Computed values

Within rMS-RPBEl, trigonal Pt2AgCuAl6 (space group P3m1, trigonal) is found to have a density of states N(E) averaged over approximately E_F ± 0.2 eV of 0.201 states/eV per atom.